{"formula": "PtS2Cl6", "sg": "P-1, #2", "case": "at 8 GPa", "xc": "r2SCAN+D3(BJ)", "lowest zone-centre optic mode frequency (negative when imaginary) [cm-1]": 78.97}
{"formula": "HfPb2", "sg": "Cmcm", "xc": "PBEsol", "lowest zone-centre optic mode frequency (negative when imaginary) [cm-1]": 39.96}
{"formula": "In2Rh3Nb", "sg": "P4/mmm, #123", "xc": "PBEsol", "lowest zone-centre optic mode frequency (negative when imaginary) [cm-1]": 83.54}
{"formula": "Pb4GeSn3", "sg": "Cm, #8", "xc": "LDA", "lowest zone-centre optic mode frequency (negative when imaginary) [cm-1]": 21.34}
{"formula": "SnPbNa2Cl6", "sg": "R3, #146", "xc": "r2SCAN", "lowest zone-centre optic mode frequency (negative when imaginary) [cm-1]": 52.41, "orientationally averaged electronic relative permittivity εr,∞": 3.362, "static refractive index n(0) averaged over directions": 1.833, "extraordinary minus ordinary refractive index": -0.005}
{"formula": "Zr2Mg3", "sg": "R-3m, #166", "case": "+3% biaxial strain in the (0001) plane, other dimensions held", "xc": "PET-MAD-S 1.6 (machine-learned potential)", "lowest zone-centre optic mode frequency (negative when imaginary) [cm-1]": 57.70}
{"formula": "NbTi2Ru", "sg": "P4/mmm", "xc": "PET-OMat-S (machine-learned potential)", "lowest zone-centre optic mode frequency (negative when imaginary) [cm-1]": 142.3}
{"formula": "AuLaAs", "sg": "P63/mmc, #194", "xc": "SevenNet-l3i5 (machine-learned potential)", "remark": "doubtful: it relaxed to a cell whose proportions differ from the given one's by over 8%", "lowest zone-centre optic mode frequency (negative when imaginary) [cm-1]": -46.72}